Cl occupying the oxygen site in a-InGaZnO$_{4}$ cooled from the melt at 3 K/ps (host O site with Zn/In/Zn/In neighbours originally at 2.02/2.07/2.10/2.12 Å, E$_{F}$ at CB minimum, w.r.t. ½Cl$_{2}$ and ½O$_{2}$) was studied in HSE06 (remark: a learned potential made the glass; not checked against measurements; one site in one model; the ion has left its site, so it's more like an interstitial near a neutral vacancy; includes a lasting rearrangement of the glass), where its formation energy (charge -1) equals 3.19 eV.

Within rev-vdW-DF2, c-[C(C(CH)(CH$_{2}$))CCHC(CH$_{2}$)CHCH] adsorbed on Ru(10-15) (remark: this method missed its lab check) is found to have a formation energy (against CH4(g) and H2(g)) of 7.20 eV.

COOH(ads) on CH$_{2}$CHCH$_{2}$-precovered Mo(110) with a CH$_{2}$CHCH$_{2}$ areal density of 2.7 × 10^14 cm⁻² (supercell area of 1.12 nm²) was studied in optB88-vdW//rev-vdW-DF2 (remark: the same calculation in rev-vdW-DF2 missed its lab check on clean surfaces), where its formation energy (against H2O(g), CH4(g) and H2(g)) equals 0.50 eV and its change in adsorption energy from the clean surface (positive if weaker) equals -0.01 eV.

Within optB88-vdW//rev-vdW-DF2, CH$_{2}$OH* on Rh(111) (remark: the same calculation in rev-vdW-DF2 missed its lab check) is found to have a formation energy (against CH4(g), H2O(g) and H2(g)) of 0.87 eV.